crystal; symmetry; case; method; result
GaAs; F-43m; ordered alloy with Mg on 1 of 8 Ga sites, neutral Ga7MgAs8 cell of symmetry F-43m, in tension along [111], other stresses relaxed; r2SCAN; "transverse strain ε_[1-10] under an applied tensile strain of 1% -0.3 %; transverse strain ε_[1-10] under an applied tensile strain of 2.5% -0.6 %; transverse strain ε_[1-10] under an applied tensile strain of 5% -1.2 %; transverse strain ε_[1-10] under an applied tensile strain of 7.5% -1.6 %; transverse strain ε_[1-10] under an applied tensile strain of 10% -1.9 %; transverse strain ε_[1-10] under an applied tensile strain of 12.5% -2.1 %"
AlN (aluminium nitride); P6_3mc, hexagonal; periodically ordered alloy containing 1 As_N per 8 N lattice sites, WZ structure, P3m1 Al8N7As cell, charge state q = 0, tension ∥ [0001], other σ_ij = 0; r2SCAN; "transverse strain ε_[2-1-10] under an applied tensile strain of 1% -0.2 %; transverse strain ε_[2-1-10] under an applied tensile strain of 2.5% -0.4 %; transverse strain ε_[2-1-10] under an applied tensile strain of 5% -0.8 %; transverse strain ε_[2-1-10] under an applied tensile strain of 7.5% -1.1 %; transverse strain ε_[2-1-10] under an applied tensile strain of 8.8% -1.3 %; transverse strain ε_[2-1-10] under an applied tensile strain of 10% -1.4 %"